DFT results

We ran DFT-r2SCAN on hexagonal NbZr2B6(0001) surface [P6/mmm, No. 191] (remark: on the Zr side of (0001), next to Zr) and found that its DFT-r2SCAN energy of side-by-side H2 dissociation products is -2.40 eV.

We ran DFT-r2SCAN on monoclinic Mo5LaO8(011) surface [P2_1/c, No. 14] (remark: on (011), next to La, Mo and O) and found that its DFT-r2SCAN energy of side-by-side H2 dissociation products is -0.78 eV.

We ran DFT-r2SCAN on monoclinic AlZr2Ge(010) surface [P2_1/m, No. 11] (remark: on (010), next to Al and Zr) and found that its DFT-r2SCAN energy of side-by-side H2 dissociation products is -1.38 eV.

When rhombohedral Ti3N2(11-23) surface [R-3c, No. 167] is calculated with DFT-r2SCAN (remark: on (11−23), next to Ti), the DFT-r2SCAN energy of side-by-side H2 dissociation products is -2.22 eV.

We ran DFT-r2SCAN on hexagonal CuTbGe(10-12) surface [P6_3mc, No. 186] (remark: on the first side of (10−12), next to Cu and Tb) and found that its DFT-r2SCAN energy of side-by-side H2 dissociation products is -1.27 eV.

We ran DFT-r2SCAN on tetragonal Ga2Mn(100) surface [P4/mmm, No. 123] (remark: on (100), next to Mn) and found that its DFT-r2SCAN energy of side-by-side H2 dissociation products is -0.67 eV.

When cubic PtGeTe(100) surface [P2_13, No. 198] is calculated with DFT-r2SCAN (remark: on (100), next to Ge and Pt), the DFT-r2SCAN energy of side-by-side H2 dissociation products is 0.13 eV.

When the (130) surface of Zr3ZnN [Cmcm] is calculated with DFT-r2SCAN (remark: on (130), next to Zn and Zr), the DFT-r2SCAN energy of side-by-side H2 dissociation products is -1.79 eV.

We ran DFT-r2SCAN on AlB2-type MnB2(10-11) surface (remark: on (10−11), next to B) and found that its DFT-r2SCAN energy of side-by-side H2 dissociation products is -1.08 eV.

We ran DFT-r2SCAN on monoclinic Mg2Ge2As3P(30-1) surface [C2, No. 5] (remark: on (30−1), next to As and Ge) and found that its DFT-r2SCAN energy of side-by-side H2 dissociation products is -0.86 eV.

When orthorhombic GaZr3O(130) surface [Cmcm, No. 63] is calculated with DFT-r2SCAN (remark: on (130), next to Ga and Zr), the DFT-r2SCAN energy of side-by-side H2 dissociation products is -1.77 eV.

We ran DFT-r2SCAN on monoclinic Ni7Mn3(510) surface [C2/m, No. 12] (remark: on (510), next to Mn and Ni) and found that its DFT-r2SCAN energy of side-by-side H2 dissociation products is -1.14 eV.

We ran DFT-r2SCAN on the (131) surface of YNiSi3 [Cmmm] (remark: on (131), next to Ni, Si and Y) and found that its DFT-r2SCAN energy of side-by-side H2 dissociation products is -0.58 eV.

When μ-Fe7Mo6(0001) surface is calculated with DFT-r2SCAN (remark: on the Mo side of (0001), next to Fe and Mo), the DFT-r2SCAN energy of side-by-side H2 dissociation products is -1.55 eV.

We ran DFT-r2SCAN on hexagonal MnTaGe(11-21) surface [P-62m, No. 189] (remark: on the MnGe side of (11−21), nearest to Mn) and found that its DFT-r2SCAN energy of side-by-side H2 dissociation products is -1.64 eV.

We ran DFT-r2SCAN on hexagonal ordered Sc1.5Al0.5N(10-10) surface [P6_3/mmc, No. 194] (remark: on (10−10), next to Al and Sc) and found that its DFT-r2SCAN energy of side-by-side H2 dissociation products is -0.96 eV.